First-principles data

r²SCAN+rVV10 gives SiH2I2 on the bare InP(110) surface (adsorbed as the whole molecule, 0.68 per square nanometre) (remark: at best metastable, as a reacted form is lower in r2SCAN+rVV10) a net QTAIM charge of the adsorbate of 0.09 e and a vacuum level shift ΔE_vac due to adsorption of -0.63 eV. r²SCAN+rVV10 predicts that a freestanding ZnO thin film with (10-10) orientation and 6 cation layers derived from the wurtzite structure (P63mc) (uncovered surfaces) (remark: not checked against measurements) has a ⟨d_bond⟩ in cation layer 1 from the surface (both faces averaged) of 1.923 Å, a ⟨d_bond⟩ in cation layer 2 from the surface (both faces averaged) of 1.969 Å and a ⟨d_bond⟩ in cation layer 3 from the surface (both faces averaged) of 1.969 Å.